Simulation summary

r²SCAN run on pentatitanium trisilicide (Ti5Si3) (P63/mcm, hexagonal), Ni hopping between interstitial positions finished: Ni magnetic moment in the lowest-energy configuration = 0.0 μ_B, defect-induced volume change upon relaxation, lowest-energy state = 10.7 Å3, shortest Ni–Ti interatomic distance in the most stable configuration = 2.17 Å
r²SCAN run on rhodium (Rh) (Fm-3m, cubic), Rh-site Ni at the energy barrier top for 1/6[11-2] shear on (111) finished: μ(Ni) at the nearest site to the fault plane = 0.74 μ_B, μ(Ni) far from the fault = 0.85 μ_B